Computed values

half-Heusler lithium zinc arsenide was studied in r²SCAN, where its heat capacity per unit mass at constant volume and 298 K equals 0.460 J/(g K).